Zr<sub>2</sub>Rh in I4/mcm, -2.25% (001) biaxial strain by PBEsol+SOC -> density of states within about 0.2 eV of the Fermi level 1.224 states/eV per atom
CsGaRe<sub>2</sub>O<sub>6</sub> in P4/mmm, applied [100]–[001] shear of +2.25% by RPBE -> density of states within about 0.2 eV of the Fermi level 0.559 states/eV per atom, spin polarisation near the Fermi level -20.67 %, largest spin moment on one atom 0.131 μB
hcp gold in P6<sub>3</sub>/mmc by PBE -> density of states within about 0.2 eV of the Fermi level 0.314 states/eV per atom, mean Fermi velocity 12.43 10⁵ m/s
TiNb<sub>2</sub>N<sub>3</sub> in P-3m1 by PBEsol -> density of states within about 0.2 eV of the Fermi level 0.436 states/eV per atom